crystal	space group	case	functional	total magnetic moment per atom [μ_B/atom]
FeSnPb2O6	R-3, #148	R-3 order with 0% unlike pairs	r2SCAN meta-GGA	0.40